Computed values

V2Co (I4/mcm) was studied in PET-OMat-S (machine-learned potential), where its G_VRH equals 65.99 GPa, its VRH Young's modulus equals 178.6 GPa, its single-crystal elastic constant C11 equals 275.6 GPa, its single-crystal elastic constant C12 equals 183.1 GPa, its single-crystal elastic constant C13 equals 135.7 GPa and its single-crystal elastic constant C33 equals 368.5 GPa. Within Vashishta (force field), wurtzite InP (P6_3mc) (-2.4% biaxial strain in the (10-10) plane, other dimensions held) is found to have a strain energy per atom of 13.85 meV atom⁻¹ and a direction-averaged in-plane stress σip (positive for tension) of -3.666 GPa. rhombohedral V2Mn3Co (R-3m) was studied in SevenNet-0 (machine-learned potential), where its lowest optical-branch frequency at the BZ center (negative for an imaginary mode) equals 54.90 cm-1. AlB2N2Sb (P3m1) was studied in r2SCAN, where its DOS within ~0.2 eV of EF equals 0.146 states/eV per atom. Sn3Ti2SSe9 (P3m1) was studied in r2SCAN+rVV10, where its ρ equals 5.405 g cm⁻³, its mean nearest-neighbour distance equals 2.634 Å, its lattice parameter a equals 3.715 Å, its unit-cell parameter c equals 30.71 Å and its Ti-site bond length averaged over the 6 nearest neighbours equals 2.591 Å. Within r2SCAN, monoclinic ZrTi5Sn2O (Cm) is found to have a volume of 16.8 A^3/atom. Within LDA, K2Ca2SbBi (P4mm) (remark: doubtful) is found to have an electron effective mass of 0.20 m₀. When Mg2SiO4 (Pnma) is measured, the formation enthalpy is -2174 kJ/mol (298 K). monoclinic Mg2SiO4 (C2/m) was studied in LDA, where its ΔEf equals -3.10 eV atom⁻¹. Within PBEsol, orthorhombic Cr3Au5 (Cmmm) (+1.5% biaxial strain in the (001) plane) (remark: not the ground state) is found to have a net spin moment of 1.52 μB/atom. Within r2SCAN, Ni2AuZn (P4/mmm) (at 7.5 GPa) is found to have a calculated Eg of 0.00 eV. NaLiSnF6 (P312) was studied in OFR2, where its calculated direct gap Eg,dir equals 5.391 eV. tetragonal Mo2B (I4/mcm) (+1.5% biaxial strain in the (100) plane) was studied in mBEEF, where its DOS within ~0.2 eV of EF equals 0.638 states/eV per atom. tetragonal WFePt6 (P4/mmm) was studied in HSE06, where its calculated Eg equals 0.00 eV. C12H10CuN12 (P-1) (+1.5% biaxial strain in the (001) plane) was studied in PET-OMat-S+D3(BJ) (machine-learned potential), where its strain energy per atom equals 0.238 meV atom⁻¹ and its direction-averaged in-plane stress σip (positive for tension) equals 0.290 GPa. Within HSE06, monoclinic CdHgZn2Te4 (Pm) (-2.4% biaxial strain in the (001) plane) is found to have a volume of 31.2 A^3/atom. Within LAK, Rb2TiWN4 (I-4) is found to have a reciprocal of the direction-averaged inverse hole effective mass of 0.722 m₀.